DFT results

Q: What does ωB97M-V/SMD//B3LYP-D4 give for the reaction of NH$_{2}$OH, via its O atom, with the In$_{2}$O$_{3}$ cluster model In(OH)$_{2}$(H$_{2}$O)-OIn(OH)$_{2}$(H$_{2}$O) that breaks the In–O bond in aqueous solution (plus 3 explicit H2O, etchant conc. 1 M, route beginning with attachment of the incoming group to the metal) (remark: this method missed its lab check; includes the metal's uptake of water; the metal may hold too few waters; forms with a further bridge, which can be much lower, were left out)?
A: The electronic energy of the reactant complex relative to the separated reactants is -96.2 kJ/mol, the electronic energy of the first transition state relative to the separated reactants (In-O forms) is -71.1 kJ/mol, the electronic energy of the first intermediate relative to the separated reactants (with the bond whole and a new group other than water on the metal) is -106.3 kJ/mol, the electronic energy of the second transition state relative to the separated reactants (H transfer) is -94.4 kJ/mol, the electronic energy of the second intermediate relative to the separated reactants (with the bond whole and a new group other than water on the metal) is -121.2 kJ/mol and the electronic energy of the third transition state relative to the separated reactants (In-O breaks) is -82.7 kJ/mol.

Task: estimate the scalar-relativistic r2SCAN result for the isolated neutral Te–Cs diatomic system (lowest-energy spin-unrestricted solution found).
Answer: expectation value of S² (0.35 Å apart) 0.75, expectation value of S² (0.4 Å apart) 0.75, expectation value of S² (0.45 Å apart) 0.75, expectation value of S² (0.5 Å apart) 0.75, expectation value of S² (0.6 Å apart) 1.75 and expectation value of S² (0.7 Å apart) 0.77

Q: What does ωB97M-V/SMD//B3LYP-D4 give for the scission of the Si-N bond of Si(OH)$_{3}$-NH$_{2}$ (a Si3N4 model cluster) by OH⁻ in aqueous solution (plus 4 explicit H2O, etchant conc. 1 M, proceeding associatively) (remark: this method missed its lab check; ωB97M-V's Si-N barriers are far below those from measured etch rates)?
A: The Gibbs energy barrier at 25 °C (largest rise from the reactants or any minimum reached first) is 47.1 kJ/mol, the log10 of the Eyring rate per bond in s⁻¹ (25 °C, 1 mol/L of etchant) is 4.5 and the log10 of the second-order Eyring rate constant per bond in L mol⁻¹ s⁻¹ (25 °C, dilute limit) is 5.6.

Q: What does LAK on r2SCAN geometries give for an O atom (bonded to 1 In and 2 Ga; 3.83 Å from the defect) at interstitial H (charge -1; as a hydroxyl; nearest metals Zn at 2.4 Å, In at 2.6 Å, In at 2.6 Å, Zn at 2.8 Å and In at 3.2 Å) in glassy InGaZnO$_{4}$ (remark: such values missed their lab check; a learned potential made the glass; it may ionize in a larger cell; metals trap two of the electrons, and in HSE06 such forms are almost never as stable as charge +1; includes a lasting rearrangement of the glass)?
A: The quadrupole coupling C_Q of ¹⁷O is 4.80 MHz.

Task: estimate the LC-ωPBE-D3(BJ)/SMD//B3LYP-D4 result for the aqueous cleavage of the Zn-O bond of Zn(OH)(H2O)2-OZn(OH)(H2O)2 (a cluster model of an oxide of In, Ga, Zn or Sn, such as IGZO or ITO) by HF with H3O⁺ (route starting with metal binding of the new group, in 1 M pre-associated etchant with 3 extra explicit solvent waters) (remark: this method missed its lab check; includes the metal's uptake of water; the metal may hold too few waters; forms with a further bridge, which can be much lower, were left out).
Answer: Gibbs energy of the reactant complex relative to the separated reactants (25 °C) -98.4 kJ/mol, Gibbs energy of the first transition state relative to the separated reactants (Zn-F forms, 25 °C) -84.8 kJ/mol, Gibbs energy of the intermediate relative to the separated reactants (with the bond whole and a new group other than water on the metal, 25 °C) -94.1 kJ/mol, Gibbs energy of the second transition state relative to the separated reactants (Zn-O breaks, 25 °C) -65.2 kJ/mol and Gibbs energy of the product complex relative to the separated reactants (25 °C) -81.2 kJ/mol

Task: estimate the RPBE at r2SCAN's lattice result for a defect pair of the carbon interstitial and tin at a substitutional site (C$_{i}$–Sn$_{Si}$) in elemental silicon (charge +1, Cs symmetry, local vibrational mode: the highest of 2).
Answer: harmonic wavenumber (64-site cell, one k-point) 989 cm-1

Q: What does r2SCAN give for gold at a substitutional site (Au$_{Rh}$) in elemental rhodium in #225?
A: The relaxation volume (216-site supercell) is 3.8 Å³, the distance from the defect atom to the nearest Rh atom is 2.73 Å and the Bader charge of the Au defect atom is -0.27 e.

Task: estimate the HSE06 (partly with r2SCAN force constants) + T-matrix and Boltzmann transport result for an arsenic-for-aluminum substitution (As$_{Al}$) in corundum (aluminum(III) oxide) (charge state 0, defect concentration 1×10²⁰ cm⁻³, T = 300 K, within the RTA) (remark: the same calculation in r2SCAN missed its lab check).
Answer: phonon frequency (below which 50% of the heat is carried) 3.9 THz and phonon mean free path (below which 50% of the heat is carried) 48 nm

Task: estimate the HSE06 on r2SCAN geometries result for an O atom (bonded to 2 In, 1 Ga and 1 Zn; 2.93 Å from the defect) at an O vacancy (charge +2; the missing O was bonded to 2 In, 1 Ga and 1 Zn; nearest metals In at 2.1 Å, Zn at 2.4 Å, Ga at 2.4 Å, In at 2.7 Å and In at 3.5 Å) in non-crystalline In–Ga–Zn oxide with [In]:[Ga]:[Zn] = 2:1:1 (remark: such values missed their lab check; a learned potential made the glass; the structure isn't a minimum in HSE06).
Answer: quadrupole coupling C_Q of ¹⁷O -1.27 MHz

Task: estimate the transition-state theory on optB88-vdW//r2SCAN+rVV10 result for HfCl4 adsorbed on a full inhibitor layer of butanal (bound by butanal → C4H7O* + H*; 3.8 per nm²), less one molecule per cell, on bare C54-phase TiSi$_{2}$(001) (lateral cell area: 1.57 nm²) (remark: not checked against measurements; the inhibitors move aside, over an unknown barrier; the slab has a lower form; with estimated vibrations).
Answer: Arrhenius activation energy of molecular desorption (250 °C) 1.65 eV, log10 of the rate constant of molecular desorption in s⁻¹ (150 °C) -2.0, log10 of the rate constant of molecular desorption in s⁻¹ (250 °C) 1.8 and log10 of the rate constant of molecular desorption in s⁻¹ (350 °C) 4.3

Q: What does RPBE//rev-vdW-DF2 give for the elementary step SiH$_{4}$* → SiH$_{3}$* + H* at the Co/Si-terminated (100) surface of CoSi (remark: the saddle has no imaginary mode on a rigid slab; it probably has a faster way to split; the saddle is mainly another motion than the bond's breaking)?
A: The activation barrier from the adsorbed reactant is 0.11 eV and the energy of the transition state relative to the gas-phase reactant is -0.40 eV.

Task: estimate the r2SCAN molecular dynamics result for a recoiling N atom in Si3N4 (β-Si3N4 structure, off the threefold axes, bonded to 3 Si, 182-atom cell at 0 K, kicked along [-0.03 -0.1 0.13 1], 60° from pointing at a bonded neighbour, on a line that passes 0.3 Å from the Si atom 3.4 Å ahead).
Answer: farthest excursion of the struck atom (after a recoil of 11.9 eV) 1.47 Å, farthest excursion of the struck atom (after a recoil of 14.3 eV) 1.68 Å, farthest excursion of the struck atom (after a recoil of 17.2 eV) 1.92 Å, farthest excursion of the struck atom (after a recoil of 20.6 eV) 2.08 Å, farthest excursion of the struck atom (after a recoil of 24.8 eV) 2.18 Å and farthest excursion of the struck atom (after a recoil of 29.7 eV) 2.26 Å

Task: estimate the HISS result for N_O in amorphous In-Ga-Zn-O (In:Ga:Zn = 4:2:3) (remark: a learned potential made the glass; not checked against measurements, and a related check on crystals missed; a single hole may be bound too weakly).
Answer: standard deviation over sites of the transition level (+1/0) 0.26 eV, standard deviation over sites of the transition level (0/-1) 0.48 eV, standard deviation over sites of the transition level above valence band (+1/0) 0.26 eV and standard deviation over sites of the transition level above valence band (0/-1) 0.48 eV

Task: estimate the transition-state theory on optB88-vdW//r2SCAN+rVV10 result for the reaction HfCp(NMe2)3 → C11H22HfN3* + H* (by C-H scission; HfCp(NMe2)3 = (cyclopentadienyl)tris(dimethylamido)hafnium) at a full inhibitor layer of methanesulfonic acid (bound by MeSO3H → CH3SO3* + ½ H2; 5.7 per nm²) on clean (0001) facet of Ru (at a gas pressure of 10 Pa, in a 1.57 nm² simulation cell) (remark: not checked against measurements; a higher saddle may lie on the way; a product has no bond to the surface, and might desorb; an inhibitor lifts off the surface, over an unknown barrier; assumes that the H is carried off; includes a rearrangement of the surface; the inhibitors move aside, over an unknown barrier; with estimated vibrations).
Answer: log10 of the net rate per site in s⁻¹, ignoring competing reactions (150 °C) -7.3, log10 of the net rate per site in s⁻¹, ignoring competing reactions (250 °C) -7.2 and log10 of the net rate per site in s⁻¹, ignoring competing reactions (350 °C) -7.1

Task: estimate the DD-PBE0 on r2SCAN+rVV10 geometries result for the Ruddlesden–Popper (RP) compound Ca$_{2}$TiO$_{4}$ (pseudomorphic (001) layer, equibiaxial strain +2%, crystal symmetry P42/ncm) (remark: not checked against measurements).
Answer: calculated band gap 4.00 eV

Q: What does HSE06 give for the tantalum interstitial (Ta$_{i}$) in ordered PbZr$_{0.5}$Ti$_{0.5}$O$_{3}$ in #160 (remark: this charge state isn't settled)?
A: The distance from the Ta atom to its nearest neighbour, O (charge -1) is 2.11 Å.

Q: What does ωB97M-V/SMD//B3LYP-D4 with 12 explicit outer waters give for [Cr(HO$_{2}$)$_{2}$(H$_{2}$O)$_{4}$]⁺ in aqueous solution (octahedral, quartet, ligand bound by 2 O, protonated at O ×2; ligand, in any protonation state: peroxide)?
A: The total intrinsic atomic orbital charge on the outer waters is 0.39 e.

Q: What does PBEsol on r2SCAN geometries give for 1/3[1$\bar{1}$00](0001) slip in titanium in #194 (remark: not checked against measurements)?
A: The unstable stacking fault energy (relaxed only along the normal) is 408 mJ/m² and the fault energy after the whole slip (relaxed only along the normal) is 324 mJ/m².

Q: What does r2SCAN give for H in an interstitial site at the coherent twin boundary with (112) twin plane in columbium in #229 (after in-plane rigid-body translation from the ideal configuration)?
A: The Bader charge of H (on the lowest site in the fault) is -0.69 e, the distance from H to its nearest atom (on the lowest site in the fault) is 1.915 Å, the Bader charge of H (far from the fault) is -0.70 e, the distance from H to its nearest atom (far from the fault) is 1.909 Å and the relaxation volume (far from the fault) is 3.1 Å³.

Q: What does r2SCAN ΔSCF on r2SCAN+rVV10 geometries give for a surface O atom (bonded to 2 Zr, and to Si of the adsorbate; 0.1 Å above the adsorbate-free surface's top heavy atom) beside reacted SiF4 (split into F3Si (on O and Zr) and F (on Zr)) on clean monoclinic ZrO$_{2}$($\bar{1}$11) surface (adsorption density 0.75 nm⁻²) (remark: its lab check passed, but had no case like this; other products may be lower)?
A: The core-level O 1s binding energy (from the vacuum level of the adsorbate-free surface, calibrated to one measured line) is 537.04 eV, the core-level O 1s binding-energy shift (relative to the substrate's own line) is 1.89 eV, the initial-state part of the O 1s shift (relative to the substrate's own line) is 0.77 eV and the final-state (screening) part of the O 1s shift (relative to the substrate's own line) is 1.12 eV.

Q: What does rev-vdW-DF2 give for the surface reaction PF$_{2}$* → PF* + F* on the Si-terminated MnP-type RhSi(011) surface (axes b < a < c) (remark: this method missed its lab check)?
A: The activation barrier from the adsorbed reactant is 0.27 eV.

Task: estimate the scalar-relativistic PBE0 result for an isolated pair of neutral Zn and Br atoms (lowest electronic state found, classical scattering by the repulsive part of the potential, by centre-of-mass energy) (remark: not checked against measurements).
Answer: momentum-transfer cross section (at 100 eV) 3.80 Å², momentum-transfer cross section (at 300 eV) 2.38 Å², momentum-transfer cross section (at 1000 eV) 1.35 Å² and momentum-transfer cross section (at 3000 eV) 0.693 Å²

Q: What does transition-state theory on optB88-vdW//r2SCAN+rVV10 give for the reaction Hf(MeCp)2Me(OMe) → C14H19HfO* + H* (by C-H scission; Hf(MeCp)2Me(OMe) = methoxo(methyl)bis(methylcyclopentadienyl)hafnium) on clean (111) facet of Cu (at a gas pressure of 10 Pa, in a 1.48 nm² simulation cell) (remark: r2SCAN+rVV10 missed its lab check on sticking probabilities)?
A: The Arrhenius activation energy of the reaction from the adsorbed state (250 °C) is 1.28 eV, the log10 of the rate constant of the reaction from the adsorbed state in s⁻¹ (250 °C) is -1.4, the log10 of the reverse rate constant in s⁻¹ (250 °C) is 4.6 and the log10 of the reaction probability per collision (250 °C) is -9.7.

Q: What does RPBE on rescaled rev-vdW-DF2 geometries give for B_Ta in ε-TaN(10$\bar{1}$1) (N termination, site depth 3.7 Å) (off-site relaxation of B) (remark: the same calculation in rev-vdW-DF2 missed its lab check on pure metals)?
A: The substitution energy (B taken from gaseous BH3 minus 3/2 H2, Ta returned to solid Ta) is 3.35 eV.